First-principles data

Formula, Symmetry, Case, measured, Functional, Remark, Result
Pd3AgAu5, P31m, -, -, r²SCAN, -, volume per atom 16.6 Å3/atom
GaIr2O6, P42/mnm, no spin, -, r²SCAN, -, theoretical Eg 0.00 eV
W6TeI10 (01-12), #155, -, -, the study of adsorption in HSE06+D4 (starting from r²SCAN+rVV10's structures), -, HSE06-D4 Ead of H -0.18 eV
Y6Pt7Zn, #148, -, -, r²SCAN, -, volume per atom 20.5 Å3/atom
CaLaCoCuGe2N2, #25, -, -, r²SCAN, the magnetic order is undecided, highest magnetic moment on any atom 0.92 μB; saturation magnetic polarisation Js 0.00 T; abs((N_↑ − N_↓)/(N_↑ + N_↓)) at EF 0.00 %; energy advantage of parallel spin alignment over the best alternative arrangement -2 meV per magnetic atom
anti-K2NiF4-type Sr4Sb2O, -, -, -, r²SCAN, -, modulus of rigidity 31 GPa; modulus of elasticity 75 GPa
MoSi2O7, #58, -, -, r²SCAN+U, -, total magnetic moment per atom 0.00 μB/atom
HgZn2Be2S5, Cmc21, -, -, r²SCAN+rVV10, -, ρ 4.66 g/cc; ΔE vs. competing phases 26 meV atom⁻¹; E_coh 3.62 eV atom⁻¹
SiC, P21, -, SiC (phase not stated): hole mass 1 m_e (mean value), "r²SCAN, averaged at 300 K, over all directions", -, direction-averaged hole mass 0.79 mₑ
Cs2PrTe2I, #164, -, -, r²SCAN+rVV10, -, formation enthalpy -1.69 eV atom⁻¹
AgZn2AlTe4, I-4, -, -, HSE06+D3, -, volume per atom 28.4 Å3/atom
PaTa2, #139, -, -, r²SCAN, -, modulus of rigidity 35 GPa; modulus of elasticity 96 GPa
Al7Sb2Te8, #5, -, -, r²SCAN+rVV10, -, total magnetic moment per atom 0.00 μB/atom
PbBiCuO2Te, #129, -, -, HSE06, -, "theoretical smallest direct band-gap energy Eg,dir 1.17 eV"
Hf3GeO8, P-1, -, -, r²SCAN, -, volume per atom 11.0 Å3/atom
Sc5As4Se, Immm, -, -, r²SCAN, -, total magnetic moment per atom 0.00 μB/atom
NiZn3, #185, -, -, r²SCAN, -, formation enthalpy -0.14 eV atom⁻¹
ErBO3, #167, -, -, HSE06, 4f levels left out, "theoretical smallest direct band-gap energy Eg,dir 7.32 eV; theoretical energy gap including spin-orbit interaction 7.06 eV"
W7N8, #194, -, -, r²SCAN, -, formation enthalpy -0.39 eV atom⁻¹
RbSc3Zr4B12O2, #187, -, -, r²SCAN, -, volume per atom 11.0 Å3/atom
Th4C3N (01-18), #166, -, -, the study of adsorption in HSE06+D4 (starting from r²SCAN's structures), -, HSE06-D4 Ead of H -0.63 eV
Li2Mg3Mo5N10, #160, -, -, r²SCAN, -, theoretical Eg 0.00 eV
Na2Zn11S12, #164, -, -, r²SCAN+rVV10, -, incompressibility 64 GPa
Cs2Cd3Te4, Ibam, (001) surface, -, r²SCAN+rVV10, -, surface energy γ 0.29 J/m²